When PbGe2SiTe5 (P3m1) is calculated with MS2 (remark: doubtful: it includes the strain energy of another functional's geometry), the E_f is -0.02 eV/atom.